Calculated properties

With rev-vdW-DF2, we obtain for ScSb7(PO4)8 (space group Cm) an average volume per atom of 13.4 Å³/atom.

With r²SCAN, we obtain for the (10-11) NbAu2 surface (space group P6/mmm) a work function Φ of 4.71 eV.